compound; symmetry; method; result
La2IrGa10; I4/mmm; r2SCAN meta-GGA; "average La Bader charge 1.46 e; average Ir Bader charge -1.44 e; average Ga Bader charge -0.15 e"
NiPd4Se8; R-3m; r2SCAN meta-GGA; "Ni 3d orbital occupancy per atom 8.6; centroid of the occupied Ni 3d PDOS (EF = 0) -2.04 eV; Pd 4d orbital occupancy per atom 8.7; centroid of the occupied Pd 4d PDOS (EF = 0) -3.77 eV; Se 4p orbital occupancy per atom 4.4; centroid of the occupied Se 4p PDOS (EF = 0) -3.30 eV"
Sr2Au4SnSi3; P-4m2; HSE06 hybrid DFT; theoretical band gap 0.0 eV
BaSiO3; P2_1/c; HSE06 hybrid DFT; theoretical band gap 6.5 eV
HfTa2AlC2; P63/mmc; r2SCAN meta-GGA; "Im ε_inter at ħω = 3 eV 17; Im ε_inter at ħω = 5 eV 9.7"
K4NaPu3O12; C2/m; r2SCAN+U; magnetic polarization J 0.11 T
C17H12BrClN2O; P-1; r2SCAN+rVV10; "shortest C–H distance 1.08 Å; shortest C–O distance 1.22 Å; first-neighbor distance r(N–N) 1.33 Å; shortest C–N distance 1.35 Å; first-neighbor distance r(C–C) 1.39 Å; shortest C–Cl distance 1.74 Å"
Ni8Ge2P; Immm; r2SCAN meta-GGA; product of resistivity and electron mean free path along the least favourable axis 18.2 ×10⁻¹⁶ Ω m²
CuBe2GaS4; I-42m; r2SCAN meta-GGA; me* 0.63 m₀
Y6RhO12; R-3; r2SCAN shifted to the HSE06 gap; "long-wavelength index of refraction 2.56; ε∞ 6.55; 589 nm refractive index 2.68; Δn (long-wavelength limit) 0.021; optical anisotropy Δn (589 nm) 0.797; energy at which direct absorption first reaches 1 per micrometre 1.44 eV"
Cm2(CN2)3; C2/m; r2SCAN shifted to the HSE06 gap; "energy at which direct absorption first reaches 1 per micrometre 3.86 eV; theoretical blueshift of the absorption onset from the bandgap 0.15 eV; energy at which direct absorption first reaches 10 per micrometre 4.41 eV; 589 nm absorption coefficient due to k-conserving transitions 0.00 per μm; ideal solar cell efficiency for a 0.5 μm thick absorber with direct absorption only 0.1 %"
Au7In3; P-3c1; r2SCAN meta-GGA; "400–700 nm absorption cross section per volume of a sphere in water in the small-particle limit 14 μm²/μm³; 700–1350 nm absorption cross section per volume of a sphere in water in the small-particle limit 3.2 μm²/μm³"
Ni3VTe4; P-43m; r2SCAN meta-GGA; "PDOS(EF) of nickel 3d orbitals per eV per atom of Ni 0.68; PDOS(EF) of vanadium 3d orbitals per eV per atom of V 0.36; PDOS(EF) of tellurium 5s orbitals per eV per atom of Te 0.006; PDOS(EF) of tellurium 5p orbitals per eV per atom of Te 0.35"
CsCu3Zn2V2O10Cl; C2; r2SCAN meta-GGA; "formation energy relative to the convex hull 17 meV atom⁻¹; E_coh 4.63 eV per atom; calculated density 4.22 g/cm³"
C7H7MnN7O; Cc; HSE06 hybrid DFT; theoretical band gap 2.4 eV
Ba2Te3O10; C2/m; r2SCAN meta-GGA; theoretical direct gap Eg,dir with spin-orbit coupling included 0.72 eV
Ba4GdSbO8; Cmmm; r2SCAN shifted to the HSE06 gap; "long-wavelength index of refraction 1.92; ε∞ 3.68; 589 nm refractive index 1.95; Δn (long-wavelength limit) 0.039; optical anisotropy Δn (589 nm) 0.041; Abbe number Vd 41"
TaMo2Se6; C2/m; r2SCAN+rVV10; "free-carrier plasma frequency 1.53 eV; rms band velocity at the Fermi level 3.64 ×10⁵ m/s; ρ·λ 77.8 ×10⁻¹⁶ Ω m²; ωp,min 0.44 eV; max. plasma freq. 2.52 eV; product of resistivity and electron mean free path along the most favourable axis 29.7 ×10⁻¹⁶ Ω m²"
K4FeSe4; P4_2/nmc; r2SCAN+rVV10; cell volume per atom 31 Å^3/atom
C14H13AgF6N5P; P-1; r2SCAN+rVV10; "average Bader volume of Ag 21.0 Å3; average Bader volume of C 10.0 Å3; average Bader volume of P 2.1 Å3; average Bader volume of N 14.9 Å3; average Bader volume of H 6.1 Å3; average Bader volume of F 14.8 Å3"
Ca2Co(CN)2; Ibam; r2SCAN meta-GGA; Weiss temperature 32 K
CaCu(SeO3)2; C2/c; r2SCAN shifted to the HSE06 gap; "n (λ = 589 nm, E at 37° to a) 1.74; refractive index (589 nm, 36° from c) 1.92; nb(589 nm) 1.96"
Y2TaPt9; P4/mmm; r2SCAN meta-GGA; "reflectance at 450 nm 62 %; reflectance at 550 nm 62 %; reflectance at 633 nm 57 %; reflectance at 650 nm 56 %"
Ta4CuGaC2; P-6m2; r2SCAN meta-GGA; density of states at the Fermi level 0.40 per eV per atom